First-principles data

With r2SCAN ΔSCF on r2SCAN+rVV10 geometries, we obtain for a Mn atom (in HMnS; bonded to S, and to 2 O of the surface) of the adsorbed product of the step O-Mn(EtCp)* + H2S → O-Mn(SH)* + EtCpH (earlier: Mn(EtCp)2 binds at O-H and loses EtCp as EtCpH) on α-cristobalite SiO2(101) surface with 4.9 single silanol groups per nm² (coverage 0.61 per nm²) (remark: its lab check passed, but had no case like this; its calibration, in a metal, may not carry over; the product may have lower forms; less sure, as electrons probably drifted into a level that the hole pulls down; about the mean of a spin-split line; less sure for a transition metal in a compound) a core-level Mn 2p3/2 binding energy (from the vacuum level of the adsorbate-free surface, calibrated to one measured line) of 646.92 eV.